First-principles data

Formula & System & Method & Remark & Infrared intensity per cell for polarization perpendicular to the surface [km/mol] \\
\hline
Cl-terminated Si(001)-(2×1) & band of the symmetric Si-Cl stretch of Cl bonded to Si (mixed with the Ge-Si stretch of Si bonded to three Cl and Ge; skeletal bend at Si bonded to three Cl and Ge; one mode per cell) at the reacting site after the step SiCl2(g) + Cl* → SiCl3* (at a surface Ge atom next to Ge), 2.4 nm² supercell & DFT-PBEsol & not checked against measurements; the product may have lower forms & 19 \\